Computed values

According to r²SCAN on HSE06 geometries, a B$_\text{Ga}$-V$_\text{Ga}$ pair in wurtzite gallium nitride (charge -2, spin 1/2, about C1 symmetry, nucleus: Ga with 4 N at 1.94 to 2.00 Å, 3.25 Å from the atom with the most spin) (remark: the isotropic part lacks core polarization; in a test radical the isotropic part was over 25% off the all-electron value) has an A$_{iso}$(⁶⁹Ga) of -9.59 MHz and a dipolar hyperfine coupling T(⁶⁹Ga) (A∥ = A$_{iso}$ + 2T) of 0.65 MHz.
According to r²SCAN on HSE06 geometries, C$_\text{i}$ in zinc-blende gallium arsenide (charge +1, spin 1/2, about C2v symmetry, nucleus: Ga with 4 As at 2.44 to 2.45 Å, 7.33 Å from the atom with the most spin, mean of 4 alike) (remark: the isotropic part lacks core polarization; in a test radical the isotropic part was over 25% off the all-electron value) has an A$_{iso}$(⁶⁹Ga) of 9.12 MHz and a dipolar hyperfine coupling T(⁶⁹Ga) (A∥ = A$_{iso}$ + 2T) of 0.78 MHz.